DFT results

According to r²SCAN with spin–orbit coupling + Boltzmann transport with a constant relaxation time, Ca3Al2Ge2 (Immm, no. 71) (r²SCAN geometry, a < b < c setting) (remark: the same calculation in r2SCAN missed its lab check on Hall coefficients for a constant mean free path; a component's sign depends on the scattering that is assumed; so anisotropic that a polycrystal's value can lie far from the mean) has an ordinary weak-field Hall coefficient at 295 K (negative if electron-like) (field along a) of 3.14 ×10⁻¹⁰ m³/C, an ordinary weak-field Hall coefficient at 295 K (negative if electron-like) (field along b) of -0.924 ×10⁻¹⁰ m³/C, an ordinary weak-field Hall coefficient at 295 K (negative if electron-like) (field along c) of 4.67 ×10⁻¹⁰ m³/C and an ordinary weak-field Hall coefficient at 295 K (negative if electron-like) (averaged over directions) of 2.29 ×10⁻¹⁰ m³/C.

At the LAK + Boltzmann transport with a constant relaxation time level, SrRu2Ge2 (I4/mmm, no. 139) (geometry optimized at the r²SCAN level) (remark: the same calculation in r2SCAN missed its lab check on Hall coefficients for a constant mean free path; the mean Hall coefficient's sign depends on the scattering that is assumed) shows an ordinary weak-field Hall coefficient at 295 K (negative if electron-like) (field along a) of -5.17 ×10⁻¹⁰ m³/C, an ordinary weak-field Hall coefficient at 295 K (negative if electron-like) (field along c) of 11.3 ×10⁻¹⁰ m³/C and an ordinary weak-field Hall coefficient at 295 K (negative if electron-like) (averaged over directions) of 0.305 ×10⁻¹⁰ m³/C.

At the HSE06 + Boltzmann transport with a constant relaxation time level, Bi9I2 (P21/m, no. 11) (r²SCAN geometry, b < a < c setting) (remark: the same calculation in r2SCAN missed its lab check on Hall coefficients for a constant mean free path; without dispersion, so weakly bound layers or chains may lie too far apart; the mean Hall coefficient's sign depends on the scattering that is assumed; so anisotropic that a polycrystal's value can lie far from the mean) shows an ordinary weak-field Hall coefficient at 295 K (negative if electron-like) (averaged over directions) of -8.95 ×10⁻¹⁰ m³/C.

According to r²SCAN + Boltzmann transport with a constant mean free path, BaNiO3-type BaZrSe3 (geometry optimized at the r²SCAN level) (remark: this method missed its lab check; without dispersion, so weakly bound layers or chains may lie too far apart; its Fermi surface is small, so slight doping could change this greatly; it has a gap, or nearly one, in some functional, so may be no metal; the mean Hall coefficient's sign depends on the scattering that is assumed; may not be converged; the bands' parts of the mean Hall coefficient nearly cancel, so unequal scattering could change even its sign) has an ordinary weak-field Hall coefficient at 295 K (negative if electron-like) (field along a) of -194 ×10⁻¹⁰ m³/C, an ordinary weak-field Hall coefficient at 295 K (negative if electron-like) (field along c) of 426 ×10⁻¹⁰ m³/C and an ordinary weak-field Hall coefficient at 295 K (negative if electron-like) (averaged over directions) of 12.7 ×10⁻¹⁰ m³/C.

According to HSE06 + Boltzmann transport with a constant relaxation time, YPd2Ga (Pnma, no. 62) (DFT structure at the r2SCAN level, a axis longest and c shortest) (remark: the same calculation in r2SCAN missed its lab check on Hall coefficients for a constant mean free path) has an ordinary weak-field Hall coefficient at 295 K (negative if electron-like) (field along a) of 0.768 ×10⁻¹⁰ m³/C, an ordinary weak-field Hall coefficient at 295 K (negative if electron-like) (field along b) of 1.83 ×10⁻¹⁰ m³/C, an ordinary weak-field Hall coefficient at 295 K (negative if electron-like) (field along c) of 2.93 ×10⁻¹⁰ m³/C and an ordinary weak-field Hall coefficient at 295 K (negative if electron-like) (averaged over directions) of 1.84 ×10⁻¹⁰ m³/C.

At the r²SCAN with spin–orbit coupling + Boltzmann transport with a constant mean free path level, Zr5CSb3 (P63/mcm, no. 193) (geometry optimized at the r²SCAN level) (remark: the same calculation in r2SCAN missed its lab check) shows an ordinary weak-field Hall coefficient at 295 K (negative if electron-like) (field along a) of -4.94 ×10⁻¹⁰ m³/C, an ordinary weak-field Hall coefficient at 295 K (negative if electron-like) (field along c) of -15.2 ×10⁻¹⁰ m³/C and an ordinary weak-field Hall coefficient at 295 K (negative if electron-like) (averaged over directions) of -8.37 ×10⁻¹⁰ m³/C.

At the r²SCAN + Boltzmann transport with a constant relaxation time level, HfAu3 (Pmmn, no. 59) (DFT-r2SCAN optimised structure, a0 < c0 < b0) (remark: this method missed its lab check on Hall coefficients for a constant mean free path; a component's sign depends on the scattering that is assumed; so anisotropic that a polycrystal's value can lie far from the mean) shows an ordinary weak-field Hall coefficient at 295 K (negative if electron-like) (field along a) of -3.77 ×10⁻¹⁰ m³/C, an ordinary weak-field Hall coefficient at 295 K (negative if electron-like) (field along b) of -1.24 ×10⁻¹⁰ m³/C, an ordinary weak-field Hall coefficient at 295 K (negative if electron-like) (field along c) of -1.31 ×10⁻¹⁰ m³/C and an ordinary weak-field Hall coefficient at 295 K (negative if electron-like) (averaged over directions) of -2.11 ×10⁻¹⁰ m³/C.

According to PBEsol + Boltzmann transport with a constant relaxation time, palladinite (PdO) (geometry optimized at the r²SCAN level) (remark: the same calculation in r2SCAN missed its lab check on Hall coefficients for a constant mean free path; it has a gap, or nearly one, in some functional, so may be no metal; the mean Hall coefficient's sign depends on the scattering that is assumed) has an ordinary weak-field Hall coefficient at 295 K (negative if electron-like) (field along a) of -14.9 ×10⁻¹⁰ m³/C, an ordinary weak-field Hall coefficient at 295 K (negative if electron-like) (field along c) of 15.5 ×10⁻¹⁰ m³/C and an ordinary weak-field Hall coefficient at 295 K (negative if electron-like) (averaged over directions) of -4.77 ×10⁻¹⁰ m³/C.